- quadruple perovskite NdCu3Fe4O12, element: O, hole: whole: r2SCAN+U, with a whole hole first inflection of the O K edge in r2SCAN+U 527.8 eV, first peak of the O K edge in r2SCAN+U 528.2 eV, cross-section at the first peak of the O K edge in r2SCAN+U 0.437 Mb, tallest peak of the O K edge in r2SCAN+U 541.2 eV